Computed values

Compound  Symmetry  Functional  Lattice constant a [Å]  Lattice parameter c [Å]  D_calc [g/cm³]  ⟨dNN⟩ [Å]  Closest atom–atom distance [Å]
trigonal CdZn2SeTe2  P3m1  DFT-PBEsol  4.273  10.56  5.742  2.568  2.441